Simulation summary

Crystal; Space group; Method; Positron bulk lifetime τ_b [ps]
GdY2Zn3; No. 164; two-component LDA; 179
Nb5Si3; No. 193; two-component LDA; 155
TlMnSbO6; No. 149; two-component LDA; 166
FeAsO4; P-1; two-component LDA; 218
ZrPSe; No. 129; two-component LDA; 222